DFT results

* CaGe$_2$O$_5$ (Pbam, no. 55), Mn replacing Ca, 1 out of 4: DFT (LDA) (remark: doubtful: it includes the strain energy of another functional's geometry) substitution energy E$_{sub}$ 4.63 eV